DFT results

[DFT (PBEsol)] BaRuNiAs2 [I-4m2]: density of states within about 0.2 eV of the Fermi level = 0.784 states/eV per atom, shear modulus (Hill average) = 42.11 GPa, Young's modulus (Hill average) = 108.1 GPa, elastic constant C11 = 145.4 GPa, elastic constant C12 = 50.38 GPa, elastic constant C13 = 64.46 GPa
[DFT (r2SCAN)] Zr2Hf2CN3 [No. 25]: density of states within about 0.2 eV of the Fermi level = 0.296 states/eV per atom
[hybrid DFT (HSE06)] Cu2InSiS4 [No. 121], in the AuCu2SiS4 lattice: density of states within about 0.2 eV of the Fermi level = 0.219 states/eV per atom
[DFT (r2SCAN)] SnVHfS6 [No. 146]: density of states within about 0.2 eV of the Fermi level = 0.375 states/eV per atom
[DFT (PBEsol)] PdSb2 [No. 58], +2.4% [010] uniaxial strain, lateral dimensions fixed: density of states within about 0.2 eV of the Fermi level = 0.401 states/eV per atom, energy relative to the unstrained cell = 7.407 meV/atom, uniaxial stress, positive in tension = 4.078 GPa
[optB88-vdW] ScCdNi4 [F-43m]: density of states within about 0.2 eV of the Fermi level = 0.667 states/eV per atom
[DFT (PBEsol)] AgZn2Al [I-4m2]: density of states within about 0.2 eV of the Fermi level = 0.313 states/eV per atom, mean Fermi velocity = 11.57 10⁵ m/s, shear modulus (Hill average) = 8.86 GPa, Young's modulus (Hill average) = 25.77 GPa, elastic constant C11 = 134.5 GPa, elastic constant C12 = 79.87 GPa
[SCAN+rVV10] Ir2Pt [No. 164]: density of states within about 0.2 eV of the Fermi level = 0.980 states/eV per atom, mean Fermi velocity = 5.543 10⁵ m/s